Q: What does hybrid DFT (HSE06) give for substitutional Ca on the Hf site in monoclinic HfO2 [#14] (charge -1, spin 1/2, about C1 symmetry, nucleus: O with 3 Hf at 2.04 to 2.16 Å, 2.65 Å from the atom with the most spin) (remark: this charge is never the stable one)?
A: The principal component of A(¹⁷O) with the smallest absolute value is -0.19 MHz, the intermediate-magnitude principal value of the ¹⁷O hyperfine tensor is -0.68 MHz, the largest-magnitude principal value of the ¹⁷O hyperfine tensor is -38.9 MHz and the core correction A_1c to the ¹⁷O Fermi-contact hyperfine coupling is 10.8 MHz.

Task: estimate the hybrid DFT (HSE06) result for the complex formed by an O vacancy and substitutional Hf on the La site in hexagonal La2O3 (charge -3, spin 1, on the O site with 4 La at a mean 2.39 Å, about Cs symmetry, nucleus: O with 4 La at 2.35 to 2.48 Å, 5.91 Å from the atom with the most spin) (remark: the ground state is unsure).
Answer: principal component of A(¹⁷O) with the smallest absolute value -3.04 MHz, intermediate-magnitude principal value of the ¹⁷O hyperfine tensor -3.07 MHz, largest-magnitude principal value of the ¹⁷O hyperfine tensor -3.97 MHz and core correction A_1c to the ¹⁷O Fermi-contact hyperfine coupling 0.16 MHz

Q: What does hybrid DFT (HSE06) give for substitutional vanadium on the Mg site in MgO [#225] (charge +2, spin 1/2, about D4h symmetry, nucleus: O with 1 V at 1.99 Å and 5 Mg at 2.13 to 2.27 Å, 1.99 Å from the atom with the most spin, mean of 4 alike)?
A: The principal component of A(¹⁷O) with the smallest absolute value is 5.15 MHz, the intermediate-magnitude principal value of the ¹⁷O hyperfine tensor is 5.78 MHz, the largest-magnitude principal value of the ¹⁷O hyperfine tensor is -10.2 MHz and the core correction A_1c to the ¹⁷O Fermi-contact hyperfine coupling is 1.89 MHz.

Task: estimate the hybrid DFT (HSE06) result for W on In's site in InGaZnO4 [P2/m] (Ga and Zn ordered in rows, charge +2, spin 1/2, on the In site with 6 O at a mean 2.19 Å, about Ci symmetry, nucleus: O with 1 Ga at 1.97 Å and 3 In at 2.17 to 2.27 Å, 3.95 Å from the atom with the most spin, mean of 2 alike) (remark: sensitive to the k-mesh).
Answer: principal component of A(¹⁷O) with the smallest absolute value -5.13 MHz, intermediate-magnitude principal value of the ¹⁷O hyperfine tensor -5.47 MHz, largest-magnitude principal value of the ¹⁷O hyperfine tensor -8.65 MHz and core correction A_1c to the ¹⁷O Fermi-contact hyperfine coupling 0.65 MHz

Q: What does hybrid DFT (HSE06) give for Rh on Zn's site in wurtzite ZnO [P63mc] (charge 0, spin 3/2, about C3v symmetry, nucleus: O with 3 Zn at 1.96 Å and 1 Rh at 2.14 Å, 2.14 Å from the atom with the most spin)?
A: The principal component of A(¹⁷O) with the smallest absolute value is -15.7 MHz, the intermediate-magnitude principal value of the ¹⁷O hyperfine tensor is -15.7 MHz, the largest-magnitude principal value of the ¹⁷O hyperfine tensor is -29.8 MHz and the core correction A_1c to the ¹⁷O Fermi-contact hyperfine coupling is 5.44 MHz.

Task: estimate the hybrid DFT (HSE06) result for Cd on Al's site in alpha-Al2O3 [R-3c] (charge 0, spin 1/2, about C1 symmetry, nucleus: O with 3 Al at 1.83 to 1.97 Å and 1 Cd at 2.03 Å, 4.11 Å from the atom with the most spin).
Answer: principal component of A(¹⁷O) with the smallest absolute value 9.37 MHz, intermediate-magnitude principal value of the ¹⁷O hyperfine tensor 9.49 MHz, largest-magnitude principal value of the ¹⁷O hyperfine tensor -106 MHz and core correction A_1c to the ¹⁷O Fermi-contact hyperfine coupling 32.2 MHz

Q: What does hybrid DFT (HSE06) give for substitutional Re on the Si site in alpha-quartz SiO2 (charge +1, spin 1, about C2 symmetry, nucleus: O with 2 Si at 1.60 to 1.62 Å, 3.52 Å from the atom with the most spin, mean of 2 alike)?
A: The principal component of A(¹⁷O) with the smallest absolute value is -0.09 MHz, the intermediate-magnitude principal value of the ¹⁷O hyperfine tensor is -0.15 MHz, the largest-magnitude principal value of the ¹⁷O hyperfine tensor is -0.96 MHz and the core correction A_1c to the ¹⁷O Fermi-contact hyperfine coupling is 0.09 MHz.

Task: estimate the hybrid DFT (HSE06) result for the complex formed by an O vacancy and substitutional Ge on the Y site in cubic Y2O3 (charge -2, spin 1/2, on the Y site with 6 O at a mean 2.28 Å, about C1 symmetry, nucleus: O with 4 Y at 2.27 to 2.36 Å, 3.7 Å from the atom with the most spin).
Answer: principal component of A(¹⁷O) with the smallest absolute value -5.43 MHz, intermediate-magnitude principal value of the ¹⁷O hyperfine tensor -5.58 MHz, largest-magnitude principal value of the ¹⁷O hyperfine tensor -13.5 MHz and core correction A_1c to the ¹⁷O Fermi-contact hyperfine coupling 1.89 MHz

Q: What does hybrid DFT (HSE06) give for C on O's site next to Sc on Hf's site in HfZrO4 [Pc] (polar orthorhombic phase, Hf and Zr in alternate (001) planes, charge +2, spin 1/2, on the O site with 1 Hf and 2 Zr at a mean 2.11 Å, about C1 symmetry, nucleus: O with 2 Zr at 2.12 to 2.26 Å, 1 Sc at 2.15 Å and 1 Hf at 2.20 Å, 2.68 Å from the atom with the most spin)?
A: The principal component of A(¹⁷O) with the smallest absolute value is -7.26 MHz, the intermediate-magnitude principal value of the ¹⁷O hyperfine tensor is -7.28 MHz, the largest-magnitude principal value of the ¹⁷O hyperfine tensor is -14.4 MHz and the core correction A_1c to the ¹⁷O Fermi-contact hyperfine coupling is 1.52 MHz.

Q: What does hybrid DFT (HSE06) give for the complex formed by antisite Si on the Hf sublattice and substitutional La on the Hf site in hafnon (HfSiO4) (charge -2, spin 1/2, about C1 symmetry, nucleus: O with 1 Si at 1.60 Å and 1 Hf at 2.10 Å, 2.6 Å from the atom with the most spin)?
A: The principal component of A(¹⁷O) with the smallest absolute value is -53.0 MHz, the intermediate-magnitude principal value of the ¹⁷O hyperfine tensor is -53.1 MHz, the largest-magnitude principal value of the ¹⁷O hyperfine tensor is -66.8 MHz and the core correction A_1c to the ¹⁷O Fermi-contact hyperfine coupling is 2.65 MHz.

Q: What does hybrid DFT (HSE06) give for the complex formed by an O self-interstitial and substitutional Hf on the Zr site in monoclinic ZrO2 [#14] (charge -1, spin 1/2, about C1 symmetry, nucleus: O with 1 Hf at 2.05 Å and 2 Zr at 2.07 to 2.12 Å, 4.48 Å from the atom with the most spin) (remark: this charge is never the stable one)?
A: The principal component of A(¹⁷O) with the smallest absolute value is -2.09 MHz, the intermediate-magnitude principal value of the ¹⁷O hyperfine tensor is -2.24 MHz, the largest-magnitude principal value of the ¹⁷O hyperfine tensor is -11.3 MHz and the core correction A_1c to the ¹⁷O Fermi-contact hyperfine coupling is 2.40 MHz.

Task: estimate the hybrid DFT (HSE06) result for substitutional Re on the Ti site in antiferrodistortive TiSrO3 (charge +2, spin 1/2, about C1 symmetry, nucleus: O with 1 Re at 1.84 Å, 1 Ti at 2.18 Å and 2 Sr at 2.75 Å, 1.84 Å from the atom with the most spin) (remark: some of the distortion may be the host's own).
Answer: principal component of A(¹⁷O) with the smallest absolute value -1.64 MHz, intermediate-magnitude principal value of the ¹⁷O hyperfine tensor 3.99 MHz, largest-magnitude principal value of the ¹⁷O hyperfine tensor 4.07 MHz and core correction A_1c to the ¹⁷O Fermi-contact hyperfine coupling -3.41 MHz